{"compound": "alpha-GeSe", "space_group": "Pnma", "experiment": "density = 5.6 g/cm³, cohesive energy = 642 kJ/mol (heats of formation)", "method": "r2SCAN+rVV10", "D_calc [g/cc]": 5.32, "energy relative to competing phases [meV/atom]": 31, "atomisation energy per atom [eV atom⁻¹]": 3.58}
{"compound": "MnGaSb2O6", "space_group": "P1, no. 1", "method": "r2SCAN+rVV10", "remark": "the magnetic order is undecided", "maximum local moment m_max [Bohr magnetons]": 3.25, "μ_0M_s [T]": 0.32, "lowest energy among non-FM spin configurations, referenced to FM [meV per magnetic atom]": 0.0}